[ωB97X-D3(BJ)] the gas-phase oxygen transfer Ru(CH2CHCHCH2)(CO)2 + N2O → RuO(CH2CHCHCH2)(CO)2 + N2: distance between the newly bonded Ru and O atoms in the first product = 1.71 Å, Mayer bond order between the newly bonded Ru and O atoms in the first product = 1.68, Hirshfeld charge of Ru in the first product = 0.45 e